formula	space group	functional	net magnetization [μ_B/atom]
lithium copper fluoride LiCu2F4	Fd-3m, #227	WC	0.14